Computed values

compound; case; functional; remark; result
Si(110), with one H on each top Si atom, then modified (added HF: 0.8 per nm²); recoil ejection of H from the surface, kick along the outward normal to the H atom, which has 1 H-Si bond to the surface and lies 1.14 Å below the highest atom, 1.25 nm² cell at 0 K; DFT (r2SCAN); this method missed its lab check on differences between elements' cohesive energies; energy cost of removing a neutral hydrogen atom with all atomic positions fixed 3.69 eV
initially bare monoclinic HfO2(-111), then modified (O replaced by 2 Cl: 5.3 per nm²); recoil ejection of HfCl3 from the surface, kick along the outward normal to the group HfCl3 as a whole, which has 3 Hf-Cl bonds to the surface and whose Hf lies 1.59 Å below the highest atom, 1.31 nm² cell at 0 K; PBEsol on r²SCAN geometries; not checked against measurements; energy to remove a neutral HfCl3 fragment to infinity without any relaxation 6.22 eV
initially bare Al(111), then modified (added O: 3.6 per nm²); recoil ejection of Al from the surface, kick along the outward normal to the Al atom, which has 6 Al-Al and 2 Al-O bonds to the surface and lies 0.61 Å below the highest atom, 0.83 nm² cell at 0 K; PBEsol on r²SCAN geometries; the same calculation in r2SCAN missed its lab check on differences between elements' cohesive energies; energy cost of removing a neutral aluminum atom with all atomic positions fixed 6.26 eV
surface obtained by adding 1.3 F atoms per nm² to bare Mo(100); recoil ejection of MoF from the surface, kick along the outward normal to the group MoF as a whole with ligands that it shared with its neighbours, which has 9 Mo-Mo and 1 F-Mo bonds to the surface and whose Mo lies 1.69 Å below the highest atom, 0.79 nm² cell at 0 K; RPBE on r²SCAN geometries; the same calculation in r2SCAN missed its lab check on differences between elements' cohesive energies; energy to remove a neutral MoF fragment to infinity without any relaxation 6.90 eV
bare TiN(100) + 22.4 O/nm²; recoil ejection of O from the surface, momentum imparted along the outward normal to the topmost atom, O, held to the surface by 2 O-Ti bonds, 0.71 nm² surface cell at 0 K; PBEsol on r²SCAN geometries; not checked against measurements; energy cost of removing a neutral oxygen atom with all atomic positions fixed 9.20 eV
surface obtained by adding 5.6 N atoms per nm² to bare Cu(110); recoil ejection of N from the surface, momentum imparted along the outward normal to the topmost atom, N, held to the surface by 4 N-Cu bonds, 0.72 nm² surface cell at 0 K; PBEsol on r²SCAN geometries; the same calculation in r2SCAN missed its lab check on differences between elements' cohesive energies; energy cost of removing a neutral nitrogen atom with all atomic positions fixed 6.03 eV
Si0.5Ge0.5(100)-(2×1) with one H on each dimer atom, then H replaced by F at 6.5 per nm²; recoil ejection of Si from the surface, kick along the outward normal to the Si atom and not to its ligands, which has 3 Si-F and 1 Si-Ge bonds to the surface or its ligands and lies 0.98 Å below the highest atom, 1.22 nm² cell at 0 K; DFT (r2SCAN); not checked against measurements; energy cost of removing a neutral silicon atom with all atomic positions fixed 18.04 eV